Computed values

When the initial uptake of MoCl5 after the inhibitor pyrrole (100 Pa; a layer with a one-molecule gap in each cell wherever it stays) on clean TiN(100) versus amorphous SiO2 with a surface OH density of 4.1 per nm² (precursor pressure of 10 Pa) is calculated with transition-state theory on r²SCAN+rVV10 (no better than guessing on published processes) (remark: this method missed its lab check on sticking probabilities; first steps on ideal surfaces, not a film's selectivity; one patch of a glass that a learned potential made; the slab has a lower form; this approach missed its lab check on selectivity; uptake on SiO2 is rough; uptake on TiN(100) may be too high), the log₁₀ of the uptake selectivity ratio, TiN(100) over SiO2, at 250 °C is 1.0, the log₁₀ of the uptake selectivity ratio, TiN(100) over SiO2, at 400 °C is 1.8 and the log₁₀ of the uptake selectivity ratio, TiN(100) over SiO2, at 550 °C is 2.2.